aqueous cleavage of the Ge-Ge bond of GeH2(GeH3)-GeH3 (a cluster model of germanium) by HF with H3O⁺, reactants plus 3 explicit H2O, preformed etchant complex conc. 1 M, direct non-adduct route by LC-ωPBE-D3(BJ)/SMD//B3LYP-D4 (remark: this method missed its lab check; ωB97M-V's barriers for Ge and SiGe are far above those from measured etch rates) => Gibbs free energy of activation ΔG‡ at 25 °C for the greatest climb from the reactants or any previously reached minimum 188.0 kJ mol⁻¹, per-bond log10 TST rate (rate in s⁻¹) for 1 M preassociated etchant at T = 25 °C -20.1
amorphous indium gallium zinc oxide with an atomic ratio of In:Ga:Zn = 4:1:1, O atom (neighbours Zn at 2.05 Å (which has 4 O), Zn at 2.08 Å (4 O), In at 2.17 Å (3 O), In at 2.22 Å (6 O); 3.12 Å from the defect) at an O vacancy (charge +1; the missing O was bonded to 2 In and 1 Ga; nearest metals In at 1.5 Å, Ga at 2.6 Å, In at 2.7 Å, Zn at 3.2 Å and In at 4.7 Å) by LAK on r2SCAN geometries (remark: not checked against measurements; a learned potential made the glass; this form is never the stable one in HSE06) => contact hyperfine parameter for O-17 -49.1 MHz, smallest-magnitude principal component of the oxygen-17 hyperfine interaction -37.9 MHz, ¹⁷O HFC tensor principal value of intermediate magnitude -38.3 MHz, ¹⁷O hyperfine principal value (largest in magnitude) -71.2 MHz
amorphous Al2O3 surface with an OH density of 7.2 nm⁻², H2 adsorbed on a full inhibitor layer of aniline (bound by aniline + OH* → C6H6N* + H2O; 4.5 per nm²), 1.11 nm² surface unit cell, gas-phase pressure of 10 Pa by transition-state theory on rev-vdW-DF2//r2SCAN+rVV10 (remark: r2SCAN+rVV10 missed its lab check on layers' densities and losses; one patch of a glass that a learned potential made; the slab has a lower form) => base-10 logarithm of the equilibrium fractional coverage of the intact adsorbate at 250 °C, without reactions -9.1
the gas-phase protolysis Pt(acac)2 + N2H4 → Pt(NH2NH)(acac) + Hacac, Hacac: acetylacetone (enol), acac: acetylacetonate by transition-state theory with Eckart tunneling on PBE0-D3(BJ)//ωB97X-D3(BJ) (remark: the same calculation in ωB97M-V missed its lab check on rates) => common logarithm of the high-pressure limiting rate coefficient in cm³ molecule⁻¹ s⁻¹ at 100 °C -24.4, common logarithm of the high-pressure limiting rate coefficient in cm³ molecule⁻¹ s⁻¹ at 200 °C -22.2, common logarithm of the high-pressure limiting rate coefficient in cm³ molecule⁻¹ s⁻¹ at 300 °C -20.7, common logarithm of the high-pressure limiting rate coefficient in cm³ molecule⁻¹ s⁻¹ at 400 °C -19.7
bare, unpassivated amorphous InGaZnO4, S atom (in C2H5S; bonded to C, and to 2 Zn of the surface) of reacted EtSH (split into C2H5S (on Zn) and H (on O)), adsorbate coverage of 0.86 per nm² by r2SCAN+rVV10 (remark: one small patch, and a learned potential made the glass; other products may be lower) => sulfur–carbon bond length 1.85 angstrom, min. S-Zn bond length (to surface) 2.31 angstrom, maximum bond length r_max(S–Zn_surf) 2.39 angstrom, perpendicular height above the outermost heavy atom of the adsorbate-free substrate 0.5 angstrom
rupture of the silicon–oxygen bond of the low-k organosilicate model compound Si(CH3)2F-OSiH3 by the OH⁻ anion in an aqueous medium, 3 additional explicit water molecules, 1 M etchant, associative mechanism by ωB97M-V/C-PCM//B3LYP-D4 (remark: this method missed its lab check) => ΔG of the reactant complex vs. separated reactants (25 °C) 45.5 kJ mol⁻¹, ΔG‡(TS1) vs. separated reactants (Si–O formation, 25 °C) 48.0 kJ mol⁻¹, Gibbs energy of the addition intermediate at 25 °C measured from the isolated reactants 20.2 kJ mol⁻¹, ΔG(isolated reactants → transition state 2) for cleavage of the Si–O bond at 25 °C 30.7 kJ mol⁻¹, Gibbs free energy change from the separated reactants to the product complex at 25 °C -5.6 kJ mol⁻¹
YAu2Si2 (space group I4/mmm) by r2SCAN + SOC (remark: not checked against measurements) => ρλ along the a axis at constant λ 18.5 ×10⁻¹⁶ Ω m², ρ₀λ product along c (constant mean free path approximation) 15.9 ×10⁻¹⁶ Ω m², orientation-averaged ρ₀λ figure of merit in the constant-mean-free-path approximation 17.6 ×10⁻¹⁶ Ω m²
the third transition state in the aqueous cleavage of the Si-N bond of Si(NH2)2(OH)-N(SiH3)2 (a cluster model of silicon nitride) by HF with H3O⁺, 3 further explicit waters, etchant at 1 mol/L, its parts already together, associative path; at this point: Si-O forms by ωB97M-V/SMD//B3LYP-D4 => Wiberg bond order between the central Si and the leaving N 0.69, net atomic charge of the silicon centre from intrinsic atomic orbitals 1.82 e, IAO-derived partial atomic charge on the N being displaced -1.34 e, WBI(Si–O, forming) 0.13